DFT results

amorphous Ta50Ti32Bi18 oxide
functional: r²SCAN+rVV10
remark: a learned potential made the glass
Cahill-Pohl minimum thermal conductivity at room temperature: 0.79 W/(m·K)
Cahill minimum lattice thermal conductivity κ_min at high temperature: 0.86 W/(m·K)
v_L: 4.21 km s⁻¹
transverse sound velocity: 2.24 km s⁻¹